Simulation summary

| Compound | Space group | Case | Functional | Remark | Result |
|---|---|---|---|---|---|
| HfZrO4 | Cmmm | interstitial W | r2SCAN | - | Bader charge of the W atom in charge state -4 -0.25 e |
| zinc-blende gallium arsenide | - | tungsten at the gallium position (W_Ga) | r2SCAN | this charge state isn't settled | Bader charge of the W atom in charge state 0 0.87 e |
| α-SnO | P4/nmm | interstitial W | r²SCAN+rVV10 | - | Bader charge of the W atom in charge state +1 1.76 e; Bader charge of the W atom in charge state 0 1.65 e |
| wurtzite AlN | P63mc | interstitial W | r2SCAN | this charge state isn't settled | Bader charge of the W atom in charge state +3 1.23 e; Bader charge of the W atom in charge state +2 0.80 e |
| α-quartz germanium dioxide | - | tungsten at the germanium position (W_Ge) | r2SCAN | - | Bader charge of the W atom in charge state +2 3.08 e; Bader charge of the W atom in charge state +1 2.74 e; Bader charge of the W atom in charge state 0 2.38 e |
| cubic indium oxide | - | tungsten interstitial defect (W_i) | r2SCAN | - | Bader charge of the W atom in charge state +3 2.41 e |
| cubic strontium titanate | Pm-3m, cubic | tungsten interstitial defect (W_i) | r2SCAN | this charge state isn't settled | Bader charge of the W atom in charge state +1 1.31 e |